r²SCAN run on K₃Pb₂F₁₁ (space group #139) finished: volumetric mass density = 4.12 g/cm³, cohesive energy of the solid = 3.61 eV/atom
HSE run on NaBiF₄ (space group #31) finished: theoretical minimum direct energy gap = 6.22 eV, volumetric mass density = 6.09 g/cm³, E_hull (compound itself excluded from the hull) = 24 meV/atom
GGA-PBE run on PdRuF₈ (space group #44) finished: magnetic moment = 0.20 μB/atom
r2SCAN+U run on Cr₂O₃F (space group #9) finished: volumetric mass density = 4.75 g/cm³, total density of states (TDOS) at EF = 0.232 per eV per atom